LDA run on MnSnS4 (P2/m) (remark: doubtful: it includes the strain energy of another functional's geometry) finished: enthalpy of formation = -0.47 eV per atom
LDA run on MoRu6Al5 (Immm) (remark: doubtful: it includes the strain energy of another functional's geometry) finished: enthalpy of formation = -0.58 eV per atom
r2SCAN run on Hf3PAs (Cmcm) finished: enthalpy of formation = -0.91 eV per atom
MACE-MPA-0 (machine-learned potential) run on YTiIr2Al (I-4m2) finished: enthalpy of formation = -0.89 eV per atom
PBEsol run on Nb2CoIr5 (I4/mmm) finished: enthalpy of formation = -0.54 eV per atom
PBEsol run on HfPt3Pd4 (Immm) finished: enthalpy of formation = -0.56 eV per atom
PBEsol run on Hf2AlC MAX phase (P63/mmc) finished: enthalpy of formation = -0.73 eV per atom
PBEsol run on Ba2SrAg (R3m) finished: enthalpy of formation = -0.05 eV per atom
r2SCAN run on Na3BaCa2Sb2Bi (Amm2) finished: enthalpy of formation = -0.95 eV per atom
rev-vdW-DF2 run on AuPS2 (Pm), atomically thin sheet, 1L finished: enthalpy of formation = -0.07 eV per atom
vdW-DF3-opt2 run on Ta3CSe3 (R-3), atomically thin sheet, 1L finished: enthalpy of formation = -0.68 eV per atom
PET-OMat-S (machine-learned potential) run on Ti5Ir6Zn (Immm) finished: enthalpy of formation = -0.81 eV per atom
N12 run on Mg2LaPt2 (I4/mmm) (remark: doubtful: it includes the strain energy of another functional's geometry) finished: enthalpy of formation = -0.79 eV per atom
PET-OMAD-S (machine-learned potential) run on Hf3ZrC2N2 (C2/m) finished: enthalpy of formation = -1.54 eV per atom
PET-OMat-S (machine-learned potential) run on Cd5ZnS4TeSe (Pm) finished: enthalpy of formation = -0.61 eV per atom
MS2 run on Ti2MoP2 (P4/mbm) (remark: doubtful: it includes the strain energy of another functional's geometry) finished: enthalpy of formation = -0.94 eV per atom
r2SCAN run on PbCdZn2Se4 (I-4) finished: enthalpy of formation = -0.68 eV per atom
MACE-MPA-0 (machine-learned potential) run on Sr6LiMgIn4 (C2/m) finished: enthalpy of formation = -0.31 eV per atom
HSE06 run on HfCo2P2 (P-3m1) (remark: doubtful: it includes the strain energy of another functional's geometry) finished: enthalpy of formation = -0.70 eV per atom
LDA run on Cu4Pd2AuSn (Amm2) (remark: doubtful: it includes the strain energy of another functional's geometry) finished: enthalpy of formation = -0.13 eV per atom
r2SCAN run on MgAgCu (P4/nmm) finished: enthalpy of formation = -0.07 eV per atom
r2SCAN run on RhCu2Al3 (P-3m1) finished: enthalpy of formation = -0.56 eV per atom
PBEsol run on LaAu2ZnGa2 (P-3m1) finished: enthalpy of formation = -0.54 eV per atom
rMS-RPBEl run on Ba2Ag2S2Se (C2/m) (remark: doubtful: it includes the strain energy of another functional's geometry) finished: enthalpy of formation = -1.19 eV per atom
MACE-MPA-0 (machine-learned potential) run on Ca2Ti2S5O (Fmm2) finished: enthalpy of formation = -1.78 eV per atom
r2SCAN run on LaLuGa2O6 (R32) finished: enthalpy of formation = -2.90 eV per atom
MACE-MPA-0 (machine-learned potential) run on YNiZn4 (P-6m2) finished: enthalpy of formation = -0.36 eV per atom
HSE06 run on Ti2NbMo3 (Amm2) (remark: doubtful: it includes the strain energy of another functional's geometry) finished: enthalpy of formation = -0.10 eV per atom
PBEsol run on Fe2CoPtB2 (Fmm2) finished: enthalpy of formation = -0.22 eV per atom
MS-B86bl run on MgLaNi2Si2 (P-3m1) (remark: doubtful: it includes the strain energy of another functional's geometry) finished: enthalpy of formation = -0.58 eV per atom
PBEsol run on TaWCr2 (Fm-3m) finished: enthalpy of formation = -0.03 eV per atom
LDA run on hafnium germanate (P4/nbm) finished: enthalpy of formation = -2.94 eV per atom